Crystal & Symmetry & Case & Theory & Remark & ²⁷Al quadrupolar coupling constant [MHz] & Site spin magnetisation (Voronoi-cell integration) [electrons] \\
\hline
wurtzite aluminum nitride & #186 & C at the Al position, charge -2, spin 1/2, about Cs symmetry, nucleus: Al with 4 N at 1.83 to 1.91 Å, 4.39 Å from the atom with the most spin & r2SCAN on HSE06 geometries & this charge is never the stable one & 3.35 & 0.003 \\
α-alumina & - & interstitial H adjacent to N at the O position, charge +1, spin 1/2, about C1 symmetry, nucleus: Al with 5 O at 1.82 to 2.01 Å and 1 N at 2.18 Å, 2.18 Å from the atom with the most spin & PBEsol on HSE06 geometries & - & 4.26 & 0.005 \\